Computed values

Crystal; Case; Functional; Remark; Smallest eigenvalue of the on-site force-constant matrix of P [eV/Å²]; Middle eigenvalue of the on-site force-constant matrix of P [eV/Å²]; on-site force constant of P along the stiffest direction [eV/Å²]
β-gallium oxide; point defect P_i, net charge +5 e; DFT-r2SCAN; rough, as a distortion around the defect is nearly unstable; 55.5; 58.2; 64.8